First-principles data

| formula | space group | case | functional | remark | ΔE_sub [eV] |
|---|---|---|---|---|---|
| Cl₃K₂Na | P3̄m1, No. 164 | Pb_{Na} defect, 1 in 4 | PET-OMat-S (machine-learned potential) | - | 3.21 |
| YSc2N3 | C2/m | Si substituting for N (site 1 of 2), 1 in 15 | MS2 | doubtful: it includes the strain energy of another functional's geometry | 6.74 |
| Al₈Ti₃W | Amm2, No. 38 | Zr_{Ti} defect (site 2 of 3), 1 in 9 | PET-OMat-S (machine-learned potential) | - | -0.12 |
| AlIn₂N₄Sc | P2/m, No. 10 | Sn_{In} defect (site 2 of 2), under -1% of biaxial strain in the (001) plane (on the ordered crystal's own axes), 1 in 8 | r²SCAN | - | 1.55 |
| shandite-type Pb₂Rh₃S₂ | - | N_{S} defect, 1 in 8 | PET-OMAD-S (machine-learned potential) | - | 2.25 |
| ordered Na₁.₅Li₁.₅Bi | P6̄m2, No. 187 | Se_{Bi} defect (next to 2 Li and 9 Na), 1 in 6 | PBE | - | -1.13 |
| Ba₃Hf₂O₉Sn | P4/mmm, No. 123 | Rb_{Ba} defect (site 2 of 2), 1 in 6 | MACE-MPA-0 (machine-learned potential) | - | 3.85 |
| Bi₃SeTe₂ | P3m1, No. 156 | P_{Se} defect (site 1 of 2), 1 in 6 | PBE+D3(BJ) | doubtful | 1.18 |
| ordered Ga₀.₇₅Al₀.₂₅P | Amm2, No. 38 | S_{P} defect (next to 4 Ga), 1 in 16 | PET-OMAD-S (machine-learned potential) | - | -0.44 |
| InGaN2 | P3m1 | C substituting for N (next to 1 Ga and 3 In), under +0.75% of biaxial strain in the (0001) plane (on the ordered crystal's own axes), 1 in 18 | LAK | doubtful: it includes the strain energy of another functional's geometry | 3.59 |
| Al₂AsGaInP₃ | Cm, No. 8 | Zn_{Al} defect (next to 2 As and 2 P), 1 in 12 | LDA | doubtful: it includes the strain energy of another functional's geometry | 1.35 |
| Hf4C3N | Pm-3m | O substituting for C, 1 in 12 | LDA | doubtful | -4.40 |